Calculated properties

We ran r²SCAN+rVV10 with HSE06 band edges on the P_Se defect in Sr₂Si₂Se₅ [No. 14] (Wyck. 4e, frac. coords 0.09 0.08 0.94, defect's lowest-energy growth limit) and found that its formation energy with Fermi level at valence band top (charge +1) is 0.22 eV, its formation energy with Fermi level at valence band top (charge 0) is 1.07 eV and its formation energy with Fermi level at valence band top (charge -1) is 1.95 eV.
We ran r²SCAN+rVV10 on ordered CdTe₀.₂₅Se₀.₅S₀.₂₅ [No. 121] and found that its nearest neighbours (Cd–S) is 2.54 Å, its nearest neighbours (Cd–Se) is 2.65 Å and its nearest neighbours (Cd–Te) is 2.80 Å.